Calculated properties

Crystal, Symmetry, Theory, Result
Mg-Pt-Zn compound MgPt2Zn, No. 65, r2SCAN meta-GGA, magnitude of the Zn quadrupole coupling constant 7.08 MHz; highest-frequency Zn NQR line 2.05 MHz
ScZr2Te4, C2/m, r2SCAN+rVV10, electric field gradient V_zz at Sc -3.10 ×10²¹ V/m²; quadrupole asymmetry parameter for scandium 0.57; magnitude of the Sc quadrupole coupling constant 16.5 MHz; highest-frequency Sc NQR line 3.41 MHz; electric field gradient V_zz at Zr -4.35 ×10²¹ V/m²; quadrupole asymmetry parameter for zirconium 0.23
Nb-Fe-Co-Ga compound NbFeCoGa, No. 216, r2SCAN meta-GGA, bulk modulus 176 GPa
Mg6PdIn, P4/mmm, r2SCAN meta-GGA, nearest-neighbour spacing d(Mg–Mg) 2.93 angstrom; minimum Mg–Pd interatomic distance 2.93 angstrom; minimum Mg–In interatomic distance 3.07 angstrom
RbBeGaBr4 (rubidium beryllium gallium bromide), No. 11, r2SCAN + SOC, energy separation of the spin-split valence bands 0.00 meV; spin-splitting coefficient α_VB 0.00 eV Å; conduction band spin-splitting energy 0.00 meV; spin-splitting parameter α of the conduction band 0.00 eV Å
GdMn2Ge2 (gadolinium manganese germanide), No. 139, r2SCAN meta-GGA, G-modulus 52.1 GPa; tensile modulus 129 GPa; Poisson's ratio (μ) 0.24; volumetric mass density 7.46 g/cc; bulk modulus −V(∂P/∂V) 82.2 GPa; universal elastic anisotropy index 0.01
YPdSn, Pnma, r2SCAN meta-GGA, 4d orbital population per Y atom (occupied states) 2.0; DOS-weighted average of E − E_F over occupied Y 4d states -2.28 eV; 4d orbital population per Pd atom (occupied states) 9.3; DOS-weighted average of E − E_F over occupied Pd 4d states -3.34 eV; 5s orbital population per Sn atom (occupied states) 1.3; DOS-weighted average of E − E_F over occupied Sn 5s states -7.82 eV
PtH2Cl6, No. 15, r2SCAN+rVV10 shifted to the HSE06 gap, long-wavelength refractive index 2.02; optical permittivity ε_opt 4.09; optical constant n at 589 nm 2.15; Δn(λ → ∞) 0.166; refractive-index anisotropy at 589 nm 0.230; Abbe's number 8.1
NiF3, P2/m, r2SCAN+U+rVV10, "m_h* along a 5.1 m₀; b-axis hole mass m_h,b 5.1 m₀"
Sc-Ir-Pt compound Sc4Ir3Pt, No. 166, r2SCAN meta-GGA, ΔE_f -1.14 eV per atom
In2U3Se6 (indium uranium selenide), No. 12, r2SCAN+rVV10, density of states at the Fermi energy 0.44 per eV per atom
Y2Ni3IrAs4 (yttrium nickel iridium arsenide), No. 115, r2SCAN meta-GGA, 4s orbital population per As atom (occupied states) 1.6; DOS-weighted average of E − E_F over occupied As 4s states -12.32 eV; 4p orbital population per As atom (occupied states) 3.7; DOS-weighted average of E − E_F over occupied As 4p states -4.88 eV
Zr-Ni-Zn compound Zr2NiZn, No. 123, r2SCAN meta-GGA, perceptual lightness L* 76; CIE a* 0.00; CIE b* 4; CIELAB chroma C* 4
LaAu3(CN)6·3H2O, P63/mcm, r2SCAN shifted to the HSE06 gap + SOC, calculated energy difference ΔE (absorption onset minus band gap) 0.00 eV; direct absorption onset at α = 10 μm⁻¹ 2.44 eV; α_dir(589 nm) 2.7 per μm; ideal solar cell efficiency for a 0.5 μm thick absorber with direct absorption only 21.7 %
CsMgNpF6, Imma, r2SCAN+U, ΔE_f -3.75 eV per atom
Zr-Pd-In compound ZrPd2In2, No. 59, r2SCAN meta-GGA, density of states at the Fermi energy 0.41 per eV per atom